r2SCAN meta-GGA gives CeAg2Sc2S6 [#12] an energy above hull of 42 meV/atom, a cohesive energy of 4.79 eV/atom and a density of 4.35 g/cm³.